Computed values

Within r²SCAN, the (111) surface of Nb3Pt (Fm-3m) is found to have a surface energy of 2.48 J m⁻².
Within r²SCAN, a WTiB(010) slab (Cmcm) is found to have a non-dissociative H2O adsorption energy with the r2SCAN functional of -0.89 eV.
Ga3RhU2 (P63/mmc) was studied in r²SCAN, where its cell volume per atom equals 18.3 Å³ per atom.
Zr2PSe2 (P63mc) was studied in r2SCAN+D4, where its shear modulus of elasticity equals 24 GPa and its Young's modulus E equals 61 GPa.